- Cs3La2CeSe6 (C2/m): r2SCAN+rVV10 net spin moment 0.1 μB/atom
- Na2Ni2RuO6 (#12): r2SCAN+U net spin moment 0.0 μB/atom
- UCr6P4 (#59): DFT (r2SCAN) net spin moment 0.0 μB/atom
- Ti2Co5ZnB2 (#127): DFT (r2SCAN) net spin moment 0.0 μB/atom
- EuPtSbO6 (#163): DFT (r2SCAN) net spin moment 0.7 μB/atom
- Ca4SbS2 (Cmcm): r2SCAN+rVV10 net spin moment 0.0 μB/atom
- Y2MgZr (#123): DFT (r2SCAN) net spin moment 0.0 μB/atom
- V5WMn4 (#123): DFT (r2SCAN) net spin moment 0.0 μB/atom
- Rb3Cu2F6 (#139): DFT (r2SCAN) net spin moment 0.1 μB/atom
- CsCoRhSe3 (#11): r2SCAN+rVV10 net spin moment 0.0 μB/atom
- W4Cr5 (#139): DFT (r2SCAN) net spin moment 0.0 μB/atom
- RbLiNp2Se4 (Cmcm): r2SCAN+rVV10 net spin moment 0.0 μB/atom
- CsRb2U2O7 (Cmcm): r2SCAN+U net spin moment 0.1 μB/atom
- Ti3MoZn2 (#123): DFT (r2SCAN) net spin moment 0.0 μB/atom
- Y2RuO6 (#14): DFT (r2SCAN) net spin moment 0.0 μB/atom
- Sc6FeGe2 (#189): DFT (r2SCAN) net spin moment 0.1 μB/atom
- Fe7Si4O16 (#14): r2SCAN+U net spin moment 0.0 μB/atom
- C28H26CuN4O6 (#2): r2SCAN+rVV10 net spin moment 0.0 μB/atom
- C26H26Cu2N8O8 (#2): r2SCAN+rVV10 net spin moment 0.0 μB/atom
- Ca3Fe2N4 (#44): DFT (r2SCAN) net spin moment 0.0 μB/atom
- Sc8Co2In (Imm2): DFT (r2SCAN) net spin moment 0.0 μB/atom
- CoRh4Pt (#123): DFT (r2SCAN) net spin moment 0.6 μB/atom
- Na3CeU2N6 (C2/m): DFT (r2SCAN) net spin moment 0.0 μB/atom
- AuSb2O6 (#136): DFT (r2SCAN) net spin moment 0.0 μB/atom